DFT results

According to DFT (r2SCAN), GaCu<sub>3</sub>O<sub>3</sub> (space group P1) has a heat of formation of -1.04 eV per atom.
According to DFT (r2SCAN), GaCr<sub>4</sub>GeC<sub>2</sub> (space group P-6m2) has a heat of formation of -0.07 eV per atom.